First-principles data

Si vacancy with added H near the interface of HfO2/SiO2 on Si(001), 3.0 Å below the upper SiO2/Si(001) interface (interface 1), in the Si
functional: TASK
remark: one site in one model; the same calculation in HSE06 missed its lab check
transition level above valence band of Si (+1/0): 0.00 eV
transition level above valence band of Si (0/-1): 0.60 eV